Simulation summary

According to DFT (PBEsol), UPb3 (P4/mmm) has a magnetic moment of 0.0 μB per atom.